DFT results

1. Al4 Mo1 [No. 8], Cd atom occupying a Mo lattice site (10-fold site), 1 in every 6 substituted: r2SCAN+SOC density of states within about 0.4 eV of the Fermi level 0.282 states/eV per atom
2. Ca1 Co6 Sb4 [No. 187], neutral Co vacancy (10-fold site), 33-atom cell, μi = μi(pure element): BLYP (remark: doubtful: it includes the strain energy of another functional's geometry) formation energy -0.5 eV
3. AgZnGaS3 [Cm], (010) surface, 9.5 Å film: HSE06 electron affinity 3.7 eV
4. ordered Sn₀.₂₅Ge₀.₇₅ [No. 166], neutral antisite Ge on the Sn sublattice, Ge-rich limit, 32-atom supercell: HSE06 (remark: doubtful: it includes the strain energy of another functional's geometry) formation energy 0.1 eV
5. ordered Sr₀.₅Ca₀.₅O(110) surface [No. 123], t_film = 22.3 Å: HSE06 (remark: doubtful: two programs disagree under PBEsol) electron affinity 0.8 eV
6. CdZn7SeTe7 [P1]: r2SCAN+D3(BJ)+SOC theoretical widest gap near the Fermi level 1.164 eV, theoretical gap between filled and empty levels 1.164 eV
7. Co1 Fe3(100) surface [No. 129], t_film = 8.4 Å: HSE06 magnetic moment 2.7 μB/atom
8. ordered LaIr₂Si₀.₇₅Ge₁.₂₅ [No. 5]: PET-MAD-S 1.6 (machine-learned potential) bulk modulus 134 GPa
9. B2 Mg1 S4 [No. 87]: PBEsol electron effective mass 0.60 m_e
10. Co1 Ni2 Pd1(112̄0) surface [No. 156], t_film = 5.1 Å: EAM (force field) surface energy 1.9 J/m2
11. Cu1 Mo2 Ru1(110) surface [No. 99], t_film = 4.5 Å: HSE06 (remark: doubtful: it includes the strain energy of another functional's geometry) surface energy 2.0 J/m2
12. Hf2NbSe2Te4 [P3m1], neutral Se vacancy (site 1 of 2), 36-atom cell: optB88-vdW density of states within about 0.4 eV of the Fermi level 0.482 states/eV per atom
13. Ti1 V2, (110) thin film, about 9 Å thick, with hafnium in place of the outermost titanium: HSE06 theoretical band gap 0.0 eV
14. Hf2 Ni2 Si3 Zr1 [No. 12]: HSE06 formation energy -1.0 eV/atom
15. In2 Pd4 Ti3(101̄0) surface [No. 164], t_film = 7.7 Å: LDA+SOC work function 4.5 eV
16. TaPt8 [I4/mmm]: LDA (remark: doubtful: it includes the strain energy of another functional's geometry) formation energy -0.4 eV/atom
17. Ca1 Mn1 Se3 Sr1 [No. 63], Cl atom occupying a Se lattice site (6-fold site), 1 in every 18 substituted: PET-OMat-S (machine-learned potential) (remark: not the ground state) substitution energy 0.0 eV
18. NbPt2 [Immm], (100) surface, 5.6 Å film: HSE06 density of states within about 0.2 eV of the Fermi level 0.676 states/eV per atom
19. Co2 La2 Mg3 [No. 12]: MACE-MPA-0 (machine-learned potential) bulk modulus 45 GPa
20. ordered AlP₀.₈Sb₀.₂ [No. 82], C atom occupying a P lattice site, 1 in every 16 substituted: r2SCAN+D3(BJ) theoretical widest gap near the Fermi level 1.595 eV, theoretical gap between filled and empty levels 0.000 eV
21. Sr5Ca2 [C2/c]: r2SCAN formation energy 0.0 eV/atom
22. ordered Mg₃Si₀.₅Ge₁.₅ [No. 38]: r2SCAN mean distance from Ge to its nearest neighbour 2.454 Å
23. Ni1 O6 Pb2 Pt1 [No. 146], neutral Pt vacancy, 40-atom simulation cell: HSE12 (remark: not the ground state) net spin moment of the cell 10.25 μB, largest spin moment on one atom 1.790 μB
24. Pt1 S2 Se4 Sn2 [No. 156]: r2SCAN+rVV10 lattice constant a 3.730 Å, lattice constant c 17.58 Å
25. Mg1 Sn1 Zr6 [No. 187]: PET-OMat-S (machine-learned potential) formation energy -0.2 eV/atom
26. Ga1 Ni2 Y2(010) surface [No. 71], t_film = 5.3 Å: PET-OMat-S (machine-learned potential) surface energy 1.3 J/m2
27. Cu4 Mn1 Te4(001) surface [No. 121], t_film = 17.7 Å: HSE06 (remark: doubtful: it includes the strain energy of another functional's geometry) surface energy 0.4 J/m2
28. ordered Mg₀.₃₇₅Cd₀.₆₂₅Te [No. 6], neutral Mg vacancy (site 3 of 3), 32-atom simulation cell: r2SCAN+D3(BJ)-ATM net spin moment of the cell 2 μB, largest spin moment on one atom 0.381 μB
29. Cu1 Sc3 Si2 Zn3 [No. 189]: vdW-DF-cx formation energy -0.7 eV/atom
30. ordered Mg₀.₂Zn₀.₈S₀.₆Te₀.₄(112̄0) surface [No. 160], t_film = 4.0 Å: HSE03 theoretical smallest direct gap 3.593 eV
31. Al1 Pt2 Sc3 [No. 71]: MACE-MPA-0 (machine-learned potential) volume 19 Å³/atom
32. Al1 As2 B4 P3 [No. 160], O atom occupying a P lattice site (site 1 of 3), 1 in every 12 substituted: r2SCAN lattice constant a 3.409 Å, lattice constant c 42.45 Å, mean distance from the doped site to its 4 nearest neighbours 2.174 Å, change in volume per atom 0.096 %